{"formula": "orthorhombic PtPdNi₂", "sg": "Pmmm, no. 47", "case": "neutral H in an interstitial position (Hᵢ), 32-site supercell, all Δμ = 0 relative to the elemental phases", "xc": "DFT (PBE)", "ΔEf [eV]": 0.1}
{"formula": "orthorhombic Sn₃Ge₅", "sg": "Amm2, no. 38", "xc": "DFT (PBE)", "DOS near EF (about ±0.4 eV) [states/eV per atom]": 0.127}
{"formula": "trigonal HfSe₂ (hafnium(IV) selenide)", "sg": "P3̄m1, no. 164", "case": "Se-site N (N_Se), 5.56% N-doped, under -0.5% (0001) epitaxial strain", "xc": "PBE+D3(BJ)", "lattice parameter along the a axis [angstrom]": 3.697, "c lattice constant [angstrom]": 6.027, "average bond length at the dopant site (3 nearest neighbors) [angstrom]": 2.042, "ΔV/V (per-atom volumes) [%]": -1.082}
{"formula": "zinc-blende gallium(III) nitride (110) surface", "sg": "F4̄3m, no. 216", "case": "thickness t = 7.9 Å", "xc": "DFT (PBEsol)", "electron affinity (EA) [eV]": 4.3, "experimental value": "GaN (P63mc): electron affinity 4.1 eV"}
{"formula": "tetragonal TiSb₂ (titanium diantimonide)", "sg": "I4/mcm, no. 140", "xc": "DFT (PBE)", "formation energy [eV/atom]": -0.4}
{"formula": "monoclinic In₅P₄Sb", "sg": "Cm, no. 8", "case": "neutral Sb on the In site (Sb_In) (site 5 of 5), 30-site supercell, all Δμ = 0 relative to the elemental phases", "xc": "PET-OMat-S (machine-learned potential)", "ΔEf [eV]": 1.6}
{"formula": "cubic Al₄As₃P", "sg": "P4̄3m, no. 215", "xc": "DFT (PBEsol)", "mh* (harmonic average over directions) [mₑ]": 0.258, "G_VRH [GPa]": 41.08, "Hill-averaged Young's modulus [GPa]": 104.4, "ω_max(Γ) of the simulation cell [cm⁻¹]": 395.1, "ΔH_mix relative to AlAs (F4̄3m) and AlP (F4̄3m) [meV per atom]": 4.760, "polycrystalline Poisson's ratio ν (Hill average)": 0.271}
{"formula": "monoclinic Bi₄SSeTe₄", "sg": "C2/m, no. 12", "case": "2D form, 1L", "xc": "DFT-LDA", "ionization potential (IP) [eV]": 5.4}